Simulation summary

Sr (Im-3m), (001) surface, 21.0 Å film
functional: PBEsol
surface energy: 0.40 J/m²

ordered SnS1.5Se0.5 (Pm)
functional: rev-vdW-DF2
volume: 24.2 Å³ per atom